First-principles data

Formula & Symmetry & Functional & Frequency of the lowest Γ-point optical mode (negative values denote imaginary frequencies) [cm^-1] \\
\hline
MgRhZn & I4/mmm & PET-OMat-S (machine-learned potential) & 103.8 \\
PtCuAl4 & C2/m & PET-OMAD-S (machine-learned potential) & 78.98 \\
Co1 Ni4 Pt2 & R3m & SevenNet-l3i5 (machine-learned potential) & 42.37 \\
Ra2SrPo3 & P-3m1 & DFT (r2SCAN) & 40.83 \\
Sb4 Sc5 Se1 & Immm & DFT-PBEsol & 52.10 \\
Ge1 Ir1 Se1 & P2$_1$ & DFT-PBEsol & 96.57 \\
Ba2 Mg6 Sn3 & P$\bar{6}$2m & DFT-PBEsol & 69.27 \\
YIr2GaSi & P4/nmm & DFT-PBEsol & 57.95 \\
Ge6 Ta2 Ti1 & C222 & PET-OMAD-S (machine-learned potential) & 94.85 \\
Ac2 S2 Te1 & P$\bar{3}$m1 & DFT-PBEsol & 61.47 \\
In2 S2 Se1 & R$\bar{3}$m & rVV10 & -62.54 \\
Co1 Ni2 Si4 V2 & P3m1 & MACE-MPA-0 (machine-learned potential) & 98.38 \\